{"formula": "gaseous SbCl3(NMe3)", "case": "name: trichloro(trimethylamine)antimony", "xc": "binary-encounter-Bethe (BEB) theory on Hartree-Fock orbitals with an ωB97M-V threshold", "remark": "not checked against measurements", "total electron impact ionisation cross-section at 10 eV [Å²]": 0.162, "total electron impact ionisation cross-section at 12 eV [Å²]": 0.646, "total electron impact ionisation cross-section at 15 eV [Å²]": 2.95, "total electron impact ionisation cross-section at 20 eV [Å²]": 8.28, "total electron impact ionisation cross-section at 30 eV [Å²]": 15.9, "total electron impact ionisation cross-section at 50 eV [Å²]": 22.2}
{"formula": "amorphous In-Ga-Zn-O (In:Ga:Zn = 3:1:1)", "case": "O atom (bonded to 1 In, 1 Ga and 1 Zn; to 2 In, 1 Ga and 1 Zn without the defect; 3.77 Å from the defect) at interstitial H (charge -1; as a hydroxyl; nearest metals In at 2.4 Å, In at 2.7 Å, In at 2.7 Å, In at 3.0 Å and Ga at 3.2 Å)", "xc": "DFT-r2SCAN", "remark": "such values missed their lab check; a learned potential made the glass; the structure isn't a minimum in HSE06; it may ionize in a larger cell; metals trap two of the electrons, and in HSE06 such forms are almost never as stable as charge +1; the sign means little, as η is near 1", "¹⁷O QCC (C_Q) [MHz]": -4.22, "asymmetry ηQ of the quadrupole coupling tensor": 0.97}
{"formula": "bimolecular gas-phase exchange ZrH2F2 + SiH4 → ZrH3F + SiH3F", "xc": "CCSD(T)//ωB97X-D3(BJ)", "remark": "not checked against measurements; the saddle lies below the separated products; its basis overbinds saddles with such heavy atoms, so the barrier is probably too low", "ΔH‡ (298 K, singlet path, vs. separated reactants) [kJ/mol]": 98.2}
{"formula": "sapphire (Al2O3)", "case": "aluminum-site germanium adjacent to aluminum-site zirconium, most favourable atomic arrangement for each defect charge", "xc": "DFT-HSE06", "remark": "the supercell may bias an open shell's anisotropy; not checked against measurements", "formation energy shift per percent of tensile biaxial (001) strain, q = -1, at EF = EV [meV/%]": -882, "formation energy strain slope, uniaxial tension ∥ [100], q = -1, EF − E_VBM = 0 [meV/%]": -309}